Task: estimate the HSE06 result for interstitial Ar in HfO2 (Pca21) (with the pure elements as reservoirs) (remark: a lower state may be missing; not checked against measurements).
Answer: energy of defect formation with the Fermi level at the gap centre 7.67 eV, thermodynamically stable charge state at EF = E_VBM + Eg/2 0.00 e, formation energy in the +4 charge state with the Fermi level at the valence band maximum 3.18 eV, formation energy in the 0 charge state with the Fermi level at the valence band maximum 7.67 eV and formation energy in the -2 charge state with the Fermi level at the valence band maximum 17.82 eV

Task: estimate the rev-vdW-DF2 with HSE06 band edges result for Ga-site Sc (Sc_Ga) in beta-Ga2O3 (C2/m, no. 12) (on the 4i site with 6 O neighbours at a mean 2.00 Å, with the pure elements as reservoirs) (remark: not checked against measurements).
Answer: energy of defect formation with the Fermi level at the gap centre -4.03 eV and thermodynamically stable charge state at EF = E_VBM + Eg/2 0.00 e

Q: What does HSE06 give for a Ti interstitial (Ti_i) in ordered In0.125Al0.875N (Cm, no. 8) (an ordered alloy, with the pure elements as reservoirs) (remark: a lower state may be missing; a hybrid suits this metal reservoir poorly; not checked against measurements)?
A: The energy of defect formation with the Fermi level at the gap centre is 3.25 eV, the thermodynamically stable charge state at EF = E_VBM + Eg/2 is 2 e, the formation energy in the +4 charge state with the Fermi level at the valence band maximum is -4.25 eV, the formation energy in the +3 charge state with the Fermi level at the valence band maximum is -3.50 eV, the formation energy in the +2 charge state with the Fermi level at the valence band maximum is -1.30 eV and the formation energy in the +1 charge state with the Fermi level at the valence band maximum is 2.46 eV.

Q: What does rev-vdW-DF2 with HSE06 band edges give for As on S's site in Ge4Se3S (P-1) (an ordered alloy, with the pure elements as reservoirs) (remark: not checked against measurements)?
A: The energy of defect formation with the Fermi level at the gap centre is 0.99 eV and the thermodynamically stable charge state at EF = E_VBM + Eg/2 is -1 e.

Q: What does r2SCAN with HSE06 band edges give for Sc-site Y (Y_Sc) in ordered Sc0.125Al0.875N (Cm, no. 8) (an ordered alloy, with the pure elements as reservoirs) (remark: not checked against measurements)?
A: The energy of defect formation with the Fermi level at the gap centre is 1.50 eV and the thermodynamically stable charge state at EF = E_VBM + Eg/2 is 0.00 e.

Q: What does rev-vdW-DF2 with HSE06 band edges give for Zr on Ti's site in anatase TiO2 (I41/amd) (with the pure elements as reservoirs) (remark: not checked against measurements)?
A: The energy of defect formation with the Fermi level at the gap centre is -0.62 eV and the thermodynamically stable charge state at EF = E_VBM + Eg/2 is 0.00 e.

Task: estimate the HSE06 result for C-site Gd (Gd_C) in 4H-SiC (on the 2a site with 4 Si neighbours at a mean 1.89 Å, with the pure elements as reservoirs) (remark: the guest's 4f shell is frozen; not checked against measurements).
Answer: energy of defect formation with the Fermi level at the gap centre 9.66 eV, thermodynamically stable charge state at EF = E_VBM + Eg/2 2 e, formation energy in the +4 charge state with the Fermi level at the valence band maximum 4.76 eV, formation energy in the +3 charge state with the Fermi level at the valence band maximum 5.29 eV, formation energy in the +2 charge state with the Fermi level at the valence band maximum 6.52 eV and formation energy in the +1 charge state with the Fermi level at the valence band maximum 8.43 eV

Q: What does rev-vdW-DF2 with HSE06 band edges give for Zr-site P (P_Zr) in ZrO2 (P4_2/nmc, no. 137) (with the pure elements as reservoirs) (remark: not checked against measurements)?
A: The energy of defect formation with the Fermi level at the gap centre is 4.87 eV and the thermodynamically stable charge state at EF = E_VBM + Eg/2 is 1 e.

Q: What does HSE06 give for S-site Sb (Sb_S) in zinc-blende ZnS (F-43m, no. 216) (with the pure elements as reservoirs) (remark: not checked against measurements)?
A: The energy of defect formation with the Fermi level at the gap centre is 3.62 eV, the thermodynamically stable charge state at EF = E_VBM + Eg/2 is -1 e, the formation energy in the +3 charge state with the Fermi level at the valence band maximum is 2.43 eV, the formation energy in the +2 charge state with the Fermi level at the valence band maximum is 2.65 eV, the formation energy in the +1 charge state with the Fermi level at the valence band maximum is 2.89 eV and the formation energy in the 0 charge state with the Fermi level at the valence band maximum is 3.78 eV.

Q: What does rev-vdW-DF2 with HSE06 band edges give for a Si interstitial (Si_i) in fluorite CeO2 (with the pure elements as reservoirs) (remark: a lower state may be missing; an unsure finite-size correction; not checked against measurements)?
A: The energy of defect formation with the Fermi level at the gap centre is -1.59 eV and the thermodynamically stable charge state at EF = E_VBM + Eg/2 is 4 e.

Task: estimate the r2SCAN with HSE06 band edges result for interstitial Mo in α-AlF3 (R-3c) (with the pure elements as reservoirs) (remark: a lower state may be missing; an unsure finite-size correction; not checked against measurements).
Answer: energy of defect formation with the Fermi level at the gap centre 5.98 eV and thermodynamically stable charge state at EF = E_VBM + Eg/2 2 e

Q: What does r2SCAN+rVV10 with HSE06 band edges give for Al-site Mg (Mg_Al) in AlSb (with the pure elements as reservoirs) (remark: not checked against measurements)?
A: The energy of defect formation with the Fermi level at the gap centre is -0.05 eV and the thermodynamically stable charge state at EF = E_VBM + Eg/2 is -1 e.

Task: estimate the r2SCAN with HSE06 band edges result for S-site Sn (Sn_S) in zinc-blende CdS (F-43m, no. 216) (with the pure elements as reservoirs) (remark: not checked against measurements).
Answer: energy of defect formation with the Fermi level at the gap centre 3.71 eV and thermodynamically stable charge state at EF = E_VBM + Eg/2 1 e

Q: What does rev-vdW-DF2 with HSE06 band edges give for O on Se's site in gamma-InSe (R3m) (on the 3a site with 3 In neighbours at a mean 2.65 Å, with the pure elements as reservoirs) (remark: not checked against measurements)?
A: The energy of defect formation with the Fermi level at the gap centre is -1.11 eV and the thermodynamically stable charge state at EF = E_VBM + Eg/2 is 0.00 e.

Task: estimate the r2SCAN with HSE06 band edges result for Sc-site Mo (Mo_Sc) in cubic Sc2O3 (on the 8a site with 6 O neighbours at a mean 2.12 Å, with the pure elements as reservoirs) (remark: not checked against measurements).
Answer: energy of defect formation with the Fermi level at the gap centre 5.06 eV and thermodynamically stable charge state at EF = E_VBM + Eg/2 1 e

Q: What does r2SCAN+rVV10 with HSE06 band edges give for As-site Zn (Zn_As) in As2Se3 (C2/m, no. 12) (on the 4i site with 6 Se neighbours at a mean 2.68 Å, with the pure elements as reservoirs) (remark: not checked against measurements)?
A: The energy of defect formation with the Fermi level at the gap centre is -0.96 eV and the thermodynamically stable charge state at EF = E_VBM + Eg/2 is -1 e.